Simulation summary

compound, space group, case, method, remark, surface energy [J/m²], experiment
AlSi3C3N, No. 156, (0001) surface plane, r2SCAN, may be polar, 3.81, -
BaMgZnP2, Pnma, (001) surface, r2SCAN, -, 0.67, -
LaCuAl, No. 189, (21-31) surface plane, r²SCAN+rVV10, -, 1.36, -
La2NiO4, P42/ncm, (112) surface, r²SCAN+U, -, 1.10, -
LaNdMn2As2Te2, No. 25, (103) surface plane, r²SCAN+rVV10, may be polar, 1.09, -
cassiterite (SnO2), -, (100) surface plane, r2SCAN, -, 1.46, -
LiCaCuGeSe4, No. 82, (102) surface plane, r2SCAN, -, 0.41, -
Li3Be2(PO4)F4, No. 146, (10-10) surface plane, r2SCAN, may be polar, 0.87, -
LiBe4H3(BH4)6, No. 77, (001) surface plane, r2SCAN, perhaps lowered by a distortion, 0.01, -
MnGaN2, No. 122, (213) surface plane, r2SCAN, -, 1.56, -
TiMn8Ir5, No. 65, (131) surface plane, r2SCAN, -, 2.32, -
Cs4(CN)Br3, No. 39, (010) surface plane, r2SCAN, -, 0.20, -
VMn2C, No. 62, (121) surface plane, r2SCAN, -, 2.28, -
Ti3Co8ZnSi4, No. 221, (110) surface plane, r2SCAN, -, 2.26, -
HfMnGe, No. 189, (0001) surface plane, r2SCAN, -, 2.12, -
diamond-cubic Ge, Fd-3m, (111) surface, r2SCAN, -, 1.35, surface energy = 1.06 J/m² ((111) face)